Simulation summary

| Formula | Space group | System | Functional | Remark | Result |
|---|---|---|---|---|---|
| ordered Cd₀.₇₅Zn₀.₂₅Te | Pmc2₁, No. 26 | - | CAM-B3LYP+SOC | - | calculated largest gap near EF 3.679 eV; calculated occupied-unoccupied gap 3.679 eV |
| scheelite strontium tungstate | - | - | PET-OMat-S (machine-learned potential) | - | second-order elastic constant C44 26.39 GPa; VRH Poisson's ratio 0.307; longitudinal sound velocity vl (polycrystalline) 4.040 km/s; polycrystalline shear wave velocity 2.130 km/s; θD from the mean sound velocity 285.4 K |
| ordered Cu₃In₀.₅Ga₀.₅ | P6̄m2, No. 187 | lithium-for-copper substitution (Li_Cu) (site 1 of 2), substitution level 1/36 | DFT-r2SCAN | - | ΔE_sub -0.34 eV |
| Br₃CsLi₂ | P4̄m2, No. 115 | iodine-for-bromine substitution (I_Br) (4-fold site), substitution level 1/24 | DFT (LDA) | doubtful: it includes the strain energy of another functional's geometry | ΔE_sub 0.65 eV |